First-principles data

With RPBE ΔSCF on r2SCAN+rVV10 geometries, we obtain for a Cl atom (bonded to Ir of the surface) of reacted SOCl2 (split into ClOS (on Ir and O) and Cl (on Ir)) on Ir(111), with a quarter layer of O in fcc hollows (2×2) (coverage 0.98 per nm²) (remark: other products may be lower) a core-level Cl 2p3/2 binding energy (from the Fermi level, calibrated to one measured line) of 197.62 eV.
Calculations on a Cl atom (in AlCl2; bonded to Al) of the adsorbed product of the step O-H* + AlCl3 → O-AlCl2* + HCl on hydroxylated bixbyite In2O3(111), with 3.4 bridging OH per nm² (coverage 0.56 per nm²) with PBEsol ΔSCF on r2SCAN+rVV10 geometries (remark: its lab check passed, but had no case like this; the product may have lower forms) yield a core-level Cl 2p3/2 binding energy (from the vacuum level of the adsorbate-free surface, calibrated to one measured line) of 203.25 eV.
With r2SCAN ΔSCF on r2SCAN+rVV10 geometries, we obtain for a Cl atom (bonded to B, and to Al of the surface; one of 2 alike) of intact adsorbed BCl3 on bare amorphous Al2O3 substrate (coverage 0.90 × 10¹⁴ cm⁻²) (remark: its lab check passed, but had no case like this; one small patch, and a learned potential made the glass; at best metastable, as a reacted form is lower; a bond of the surface opens) a core-level Cl 2p3/2 binding energy (from the vacuum level of the adsorbate-free surface, calibrated to one measured line) of 205.53 eV.
Calculations on a Cl atom (in Cl3Si; bonded to Si; one of 3 alike) of reacted SiCl4 (split into Cl3Si (on Ge) and Cl (on Si)) on clean Si0.5Ge0.5(100)-p(2×2) with buckled dimers (coverage 0.82 × 10¹⁴ cm⁻²) with HSE06 ΔSCF on r2SCAN+rVV10 geometries (remark: its lab check passed, but had no case like this; one random arrangement of the alloy; other products may be lower) yield a core-level Cl 2p3/2 binding energy (from the vacuum level of the adsorbate-free surface, calibrated to one measured line) of 204.70 eV.
Calculations on a Cl atom (in Cl3Si; bonded to Si, and to Cu of the surface; one of 2 alike) of reacted SiCl4 (split into Cl3Si (on Cu) and Cl (on Cu)) on uncovered (100) face of copper (coverage 0.99 × 10¹⁴ cm⁻²) with r2SCAN ΔSCF on r2SCAN+rVV10 geometries (remark: its lab check passed, but had no case like this; other products may be lower) yield a core-level Cl 2p3/2 binding energy (from the Fermi level, calibrated to one measured line) of 199.25 eV.
Calculations on a Cl atom (in Cl3Hf; bonded to Hf; one of 2 alike) of reacted HfCl4 (split into Cl3Hf (on F and Ga) and Cl (on Ga)) on fluorinated β-Ga2O3(010) (terminal F 2.9 nm⁻², bridging F 8.7 nm⁻²) (coverage 0.73 × 10¹⁴ cm⁻²) with r2SCAN ΔSCF on r2SCAN+rVV10 geometries (remark: its lab check passed, but had no case like this; the surface is metastable, as it has a lower form; other products may be lower) yield a core-level Cl 2p3/2 binding energy (from the vacuum level of the adsorbate-free surface, calibrated to one measured line) of 205.11 eV.
With RPBE ΔSCF on r2SCAN+rVV10 geometries, we obtain for a Cl atom (in AlCl2; bonded to Al) of the adsorbed product of the step AlCl3 → AlCl2* + Cl* on uncovered (111) face of aluminum (coverage 0.91 × 10¹⁴ cm⁻²) (remark: its lab check passed, but had no case like this; the product may have lower forms) a core-level Cl 2p3/2 binding energy (from the Fermi level, calibrated to one measured line) of 198.86 eV.
Calculations on a Cl atom (in Cl4W; bonded to W, and to 2 Ti of the surface; one of 4 alike) of the adsorbed product of the step WCl5 → WCl4* + Cl* on uncovered (0001) face of titanium (coverage 0.84 × 10¹⁴ cm⁻²) with RPBE ΔSCF on r2SCAN+rVV10 geometries (remark: its lab check passed, but had no case like this; the product may have lower forms) yield a core-level Cl 2p3/2 binding energy (from the Fermi level, calibrated to one measured line) of 199.74 eV.
Calculations on a Cl atom (bonded to Ta) of intact adsorbed TaCl5 on distorted cubic TaN(100) without adsorbates (coverage 0.65 × 10¹⁴ cm⁻²) with PBEsol ΔSCF on r2SCAN+rVV10 geometries (remark: its lab check passed, but had no case like this; the thin slab distorts; the surface is metastable, as it has a lower form; the slab is probably too thin, so it may be 0.4 eV off; a charge-transfer final state, so the main line may lie higher) yield a core-level Cl 2p3/2 binding energy (from the Fermi level, calibrated to one measured line) of 197.82 eV.
Calculations on a Cl atom (bonded to Nb, and to Hf of the surface; Cl-Nb 2.58 Å, Cl-surface Hf 2.81 Å) of intact adsorbed NbCl5 on hydroxylated monoclinic HfO2(-111), with 2.3 terminal OH and 2.3 bridging OH per nm² (coverage 0.76 per nm²) with HSE06 ΔSCF on r2SCAN+rVV10 geometries (remark: its lab check passed, but had no case like this; a bond of the surface opens) yield a core-level Cl 2p3/2 binding energy (from the vacuum level of the adsorbate-free surface, calibrated to one measured line) of 203.71 eV.
Calculations on a Cl atom (in Cl3HW; bonded to W; Cl-W 2.27 Å) of the adsorbed product of the step O-WCl4* + AlHMe2 → O-WHCl3* + AlMe2Cl (earlier: WCl5 binds at O-H and loses Cl as HCl) on hydroxylated α-cristobalite SiO2(101) (single silanols, 4.9 OH/nm²) (coverage 0.61 × 10¹⁴ cm⁻²) with HSE06 ΔSCF on r2SCAN+rVV10 geometries (remark: its lab check passed, but had no case like this; the product may have lower forms; less sure, as electrons probably drifted into a level that the hole pulls down) yield a core-level Cl 2p3/2 binding energy (from the vacuum level of the adsorbate-free surface, calibrated to one measured line) of 204.78 eV.
Calculations on a Cl atom (bonded to Cl, and to Si of the surface) of intact adsorbed Cl2 on bare (0001) face of beta-Si3N4 (coverage 0.67 × 10¹⁴ cm⁻²) with r2SCAN ΔSCF on r2SCAN+rVV10 geometries (remark: its lab check passed, but had no case like this; the surface is metastable, as it has a lower form; at best metastable, as a reacted form is lower; less sure, as electrons probably drifted into a level that the hole pulls down) yield a core-level Cl 2p3/2 binding energy (from the vacuum level of the adsorbate-free surface, calibrated to one measured line) of 206.65 eV.
Calculations on a Cl atom (bonded to 3 La of the surface) of reacted Cl2 (split into 2 × Cl (on La)) on hydroxyl-covered hexagonal La2O3(0001) bearing 10.0 OH groups per square nanometer (coverage 0.83 × 10¹⁴ cm⁻²) with PBEsol ΔSCF on r2SCAN+rVV10 geometries (remark: its lab check passed, but had no case like this; one of several forms of this termination; the surface is metastable, as it has a lower form; other products may be lower; a little less sure, as it converged slowly) yield a core-level Cl 2p3/2 binding energy (from the vacuum level of the adsorbate-free surface, calibrated to one measured line) of 202.08 eV.
Calculations on a Cl atom (bonded to P; one of 3 alike) of intact adsorbed PCl3 on O-precovered Ru(0001) (0.25 ML, hcp sites, 2×2) (coverage 0.99 × 10¹⁴ cm⁻²) with RPBE ΔSCF on r2SCAN+rVV10 geometries (remark: its lab check passed, but had no case like this; at best metastable, as a reacted form is lower) yield a core-level Cl 2p3/2 binding energy (from the Fermi level, calibrated to one measured line) of 199.03 eV.
With r2SCAN ΔSCF on r2SCAN+rVV10 geometries, we obtain for a Cl atom (bonded to Si of the surface) of reacted ZrCl4 (split into Cl3Zr (on Si) and Cl (on Si)) on bare Si(111), with adatoms and rest atoms (2×2) (coverage 0.65 per nm²) (remark: its lab check passed, but had no case like this; the real surface's full reconstruction is left out; other products may be lower) a core-level Cl 2p3/2 binding energy (from the vacuum level of the adsorbate-free surface, calibrated to one measured line) of 203.93 eV.
With r2SCAN ΔSCF on r2SCAN+rVV10 geometries, we obtain for a Cl atom (bonded to B; one of 2 alike) of intact adsorbed BCl3 on bare Ge(100), with buckled dimers (p(2×2)) (coverage 0.78 per nm²) (remark: its lab check passed, but had no case like this; partly dissociated, with a bond stretched by over 18%; at best metastable, as a reacted form is lower) a core-level Cl 2p3/2 binding energy (from the vacuum level of the adsorbate-free surface, calibrated to one measured line) of 203.89 eV.
With HSE06 ΔSCF on r2SCAN+rVV10 geometries, we obtain for a Cl atom (bonded to 2 Zr of the surface) of reacted GeCl4 (split into Cl3Ge (on O and Zr) and Cl (on Zr)) on ZrO2(-111) (monoclinic, clean surface) (coverage 0.75 × 10¹⁴ cm⁻²) (remark: its lab check passed, but had no case like this; other products may be lower) a core-level Cl 2p3/2 binding energy (from the vacuum level of the adsorbate-free surface, calibrated to one measured line) of 203.32 eV.
Calculations on a Cl atom (in Cl3Hf; bonded to Hf; one of 3 alike) of the adsorbed product of the step C-H* + HfCl4 → C-HfCl3* + HCl on diamond(111)-H, every outermost C atom singly capped by H (coverage 1.14 × 10¹⁴ cm⁻²) with PBEsol ΔSCF on r2SCAN+rVV10 geometries (remark: its lab check passed, but had no case like this; the product may have lower forms) yield a core-level Cl 2p3/2 binding energy (from the vacuum level of the adsorbate-free surface, calibrated to one measured line) of 203.85 eV.